Simulation summary

Crystal & Space group & Case & Method & Remark & Softest optical mode frequency at q = 0 (negative if unstable) [cm-1] \\
\hline
GeSn$_{5}$N$_{8}$ & I-4, #82 & - & PET-MAD-S 1.6 (machine-learned potential) & - & 84.84 \\
Sc2BiAlO6 & P-6m2 & - & GGA-PBEsol & - & -245.8 \\
rhombohedral Bi$_{2}$Se$_{3}$ & - & - & LDA & - & 46.09 \\
Cd$_{2}$SeTe & P3m1, #156 & +0.75% (0001) biaxial strain & SevenNet-l3i5 (machine-learned potential) & - & 30.55 \\
In$_{3}$PAs$_{2}$ & Imm2, #44 & - & PET-OMat-S (machine-learned potential) & - & 53.82 \\
Ga$_{2}$AsBi & P-4m2, #115 & -2.25% (110) biaxial strain & SevenNet-0 (machine-learned potential) & - & 59.35 \\
Zn$_{2}$Mg$_{2}$Se$_{3}$Te & Pm, #6 & - & PET-OMAD-S (machine-learned potential) & - & 43.89 \\
Ga$_{4}$P$_{3}$As & P-4m2, #115 & -0.8% (001) biaxial strain & GFN1-xTB (tight binding) & - & 65.14 \\
Ti2MnFe & P4/mmm & +2.25% biaxial strain in the (001) plane & GGA-PBE & - & 147.0 \\
TaNiAl2 & I4/mmm & - & EAM (force field) & doubtful: it relaxed to a cell whose proportions differ from the given one's by over 8% & 126.6 \\
FeNaP$_{2}$S$_{7}$ & C2, #5 & - & PET-OMat-S (machine-learned potential) & - & 41.45 \\
lead manganese oxide PbMnO$_{3}$ & P6$_{3}$/mmc, #194 & - & r²SCAN & - & -76.63 \\
Ba2SnZrO6 & P4/mmm & - & SevenNet-l3i5 (machine-learned potential) & - & 79.26 \\
SrH2 & Fm-3m & - & GGA-PBEsol & - & 627.3 \\
ZnBe$_{3}$S$_{2}$Se$_{2}$ & I4/mmm, #139 & - & PET-OMAD-S (machine-learned potential) & - & -330.0 \\
barium calcium tin oxide BaCaSn$_{2}$O$_{6}$ & P4mm, #99 & - & rigid-ion Morse (force field) & - & 15.80 \\